## Rb3TlTe2 (space group Ibam)
r²SCAN+rVV10 results
Vzz(Tl): -5.91 ×10²¹ V/m²
Tl-site field-gradient asymmetry parameter: 0.04
Vzz(Te): 11.3 ×10²¹ V/m²
Te-site field-gradient asymmetry parameter: 0.81

## ScNiZn3 (space group Pm-3m)
r²SCAN results
average QTAIM charge of Sc: 1.54 e
average QTAIM charge of Ni: -0.65 e
average QTAIM charge of Zn: -0.30 e